With r2SCAN ΔSCF on r2SCAN+rVV10 geometries, we obtain for an O atom (in C6H18N3O3Zr; bonded to C and O) of the adsorbed product of the step O-Zr(NMe2)3* + O3 → O-Zr(NMe2)2(NMeCH2-OOOH)* (earlier: Zr(NMe2)4 binds at O-H and loses NMe2 as HNMe2) on hydroxylated monoclinic ZrO2(-111) surface (4.5 bridging OH/nm²) (surface coverage 0.75 nm⁻²) (remark: its lab check passed, but had no case like this; the product may have lower forms) an initial-state part of the O 1s shift (relative to the substrate's own line) of 2.98 eV.
Calculations on an O atom (bonded to 2 Si at 1.61 to 1.64 Å with an angle of 166°; 1.6 Å from the defect's centre; 0.3 Å into the amorphous SiO2 from the interface) at a Si dangling bond (backed by two Si and one O) (charge 0; spin moment 1 μB; 0.8 Å into the Si from the interface) in a stack of structural model 3 of SiO2 on (001)-oriented Si with PBEsol ΔSCF on HSE06 geometries (remark: atoms' shifts narrowly missed their lab check; one small model of the interface) yield an initial-state part of the O 1s shift (relative to the mean line inside the amorphous SiO2 without the defect) of 0.13 eV and a final-state (screening) part of the O 1s shift (relative to the mean line inside the amorphous SiO2 without the defect) of -1.16 eV.
With r2SCAN ΔSCF on r2SCAN+rVV10 geometries, we obtain for an O atom (bonded to H and O; accepting an H bond from O, donating an H bond to O) of intact adsorbed H2O2 on amorphous HfO2 with 6.7 OH groups/nm² (surface coverage 0.84 nm⁻²) (remark: its lab check passed, but had no case like this; one small patch, and a learned potential made the glass) an initial-state part of the O 1s shift (relative to the substrate's own line) of 2.38 eV.
With r2SCAN ΔSCF on r2SCAN+rVV10 geometries, we obtain for an O atom (in C2F3O2; bonded to C; accepting an H bond from O) of reacted CF3COOH (split into C2F3O2 (on Al) and H (on O)) on clean α-Al2O3(0001) surface (surface coverage 0.73 nm⁻²) (remark: its lab check passed, but had no case like this; other products may be lower) an initial-state part of the O 1s shift (relative to the substrate's own line) of 1.43 eV.
Calculations on an O atom (in Cl2MoO2; bonded to Mo) of reacted MoO2Cl2 (inserted into a surface Si-Si bond) on Si(100)-(2×1) with every dimer capped by one OH and one H, the OH groups aligned on one side of the row (surface coverage 0.85 nm⁻²) with r2SCAN ΔSCF on r2SCAN+rVV10 geometries (remark: not checked against measurements; other products may be lower) yield an initial-state part of the O 1s shift (relative to O bonded to Mo in gaseous MoO2Cl2) of -0.32 eV.
With PBEsol ΔSCF on HSE06 geometries, we obtain for an O atom (bonded to 3 Al at 1.71 to 1.87 Å; 2.7 Å from the defect's centre; 5.2 Å into the amorphous Al2O3 from the interface at the Ga face (0001) of Al0.25Ga0.75N) at an O vacancy (charge +1; spin moment 1 μB; 3.2 Å into the amorphous Al2O3 from the interface at the N face (000-1) of Al0.25Ga0.75N) in a stack of Al2O3 on (0001) Al0.25Ga0.75N (remark: atoms' shifts narrowly missed their lab check; one small model of the interface; the glass has partly ordered) an initial-state part of the O 1s shift (relative to the same atom without the defect) of 0.79 eV and a final-state (screening) part of the O 1s shift (relative to the same atom without the defect) of -0.15 eV.
With r2SCAN ΔSCF on r2SCAN+rVV10 geometries, we obtain for an O atom (in H3O3Si; bonded to H and O; accepting an H bond from O, donating an H bond to O) of the adsorbed product of the step O-SiH3* + O3 → O-SiH2(OOOH)* (earlier: SiH3(NiPr2) binds at O-H and loses NiPr2 as HNiPr2) on OH-terminated α-cristobalite SiO2(101) bearing 4.9 single Si–OH groups per square nanometer (surface coverage 0.61 nm⁻²) (remark: not checked against measurements; the product may have lower forms) an initial-state part of the O 1s shift (relative to O bonded to O in gaseous O3) of -0.88 eV.
Calculations on a Hf vacancy (V_Hf) in zircon-type HfSiO4 (charge 0, atom: O with 1 O at 1.49 Å and 1 Si at 1.70 Å, 1.9 Å from the defect) with r2SCAN ΔSCF (remark: such values missed their lab check) yield an initial-state part of the O 1s shift (relative to the perfect crystal) of 2.01 eV.
Calculations on a surface O atom (bonded to H and 2 La, and to Hf of the adsorbate; level with the adsorbate-free surface's top heavy atom) beside the adsorbed product of the step O-H* + O-Hf(NMe2)3* → (O)2Hf(NMe2)2* + HNMe2 (earlier: Hf(NMe2)4 binds at O-H and loses NMe2 as HNMe2) on hydroxylated hexagonal La2O3(0001), with 10.0 OH per nm² (coverage 0.83 per nm²) with r2SCAN ΔSCF on r2SCAN+rVV10 geometries (remark: its lab check passed, but had no case like this; one of several forms of this termination; the surface is metastable, as it has a lower form; the substrate's O line converged slowly; the product may have lower forms) yield an initial-state part of the O 1s shift (relative to the substrate's own line) of 1.45 eV.
Calculations on an O atom (in C2F3O2; bonded to C; accepting 2 H bonds from O) of the adsorbed product of the step OH* + CF3COOH → O2CCF3* + H2O on hydroxylated MgO(111) (13.1 bridging OH/nm²) (surface coverage 1.09 nm⁻²) with r2SCAN ΔSCF on r2SCAN+rVV10 geometries (remark: not checked against measurements; the product may have lower forms) yield an initial-state part of the O 1s shift (relative to O bonded to C in gaseous CF3COOH) of -2.56 eV.
Calculations on an O atom (bonded to 2 Hf at 1.93 to 1.94 Å with an angle of 154°; 5.7 Å from the defect's centre; 4.7 Å into the amorphous HfO2 from the interface) at an O vacancy (charge -1; spin moment 1 μB; 1.7 Å into the amorphous HfO2 from the interface) in a stack of bilayer of a-HfO2 on top of a-Al2O3 with PBEsol ΔSCF on HSE06 geometries (remark: atoms' shifts narrowly missed their lab check; one small model of the interface; includes a wider rearrangement of the stack) yield an initial-state part of the O 1s shift (relative to the same atom without the defect) of 0.05 eV and a final-state (screening) part of the O 1s shift (relative to the same atom without the defect) of 0.06 eV.
Calculations on an O atom (bonded to 2 In at 1.97 to 2.01 Å and 1 Zn at 1.98 Å; 3.7 Å from the defect's centre; 1.0 Å into the amorphous InGaZnO4 from the interface) at an O vacancy with added H (charge +2; spin moment 1 μB; 1.4 Å into the amorphous InGaZnO4 from the interface) in a stack of bilayer of a-SiO2 on top of a-InGaZnO4 with PBEsol ΔSCF on HSE06 geometries (remark: atoms' shifts narrowly missed their lab check; one small model of the interface; includes a wider rearrangement of the stack; atoms move off their sites; the passivant doesn't stay bonded at the defect) yield an initial-state part of the O 1s shift (relative to the same atom without the defect) of 0.29 eV and a final-state (screening) part of the O 1s shift (relative to the same atom without the defect) of 0.00 eV.
With r2SCAN ΔSCF, we obtain for a defect pair of an O interstitial and an O interstitial (O_i–O_i) in β-Ga2O3 (C2/m, No. 12) (charge +2, on the O site with 3 Ga at 1.84 to 1.94 Å, atom: O with 2 O at 1.42 to 1.44 Å, part of the defect) (remark: such values missed their lab check) an initial-state part of the O 1s shift (relative to the mean over O's sites in the perfect crystal) of 5.80 eV.
With r2SCAN ΔSCF, we obtain for substitutional Ag on the Ga site (Ag_Ga) in ZnGaInO4 (P2/m, No. 10) (Ga and Zn ordered in rows, charge 0, atom: O with 1 Ag at 1.99 Å and 3 In at 2.23 to 2.26 Å, 2.0 Å from the defect) (remark: such values missed their lab check) an initial-state part of the O 1s shift (relative to the same site in the perfect crystal) of 0.72 eV.
With r2SCAN ΔSCF on r2SCAN+rVV10 geometries, we obtain for an O atom (in ClMoO2; bonded to Mo; one of 2 alike) of the adsorbed product of the step Ge-H* + MoO2Cl2 → Ge-MoO2Cl* + HCl on H/Ge(100)-(2×1) (1 ML, one H per dimer atom) (surface coverage 0.78 nm⁻²) (remark: not checked against measurements; the product may have lower forms) an initial-state part of the O 1s shift (relative to O bonded to Mo in gaseous MoO2Cl2) of -0.87 eV.
With r2SCAN ΔSCF on r2SCAN+rVV10 geometries, we obtain for an O atom (bonded to Ru) of intact adsorbed RuO4 on clean Mo(110) (surface coverage 0.89 nm⁻²) (remark: not checked against measurements; partly dissociated, with a bond stretched by over 18%; at best metastable, as a reacted form is lower) an initial-state part of the O 1s shift (relative to O bonded to Ru in gaseous RuO4, after adding the adsorbate-free surface's work function) of -1.10 eV.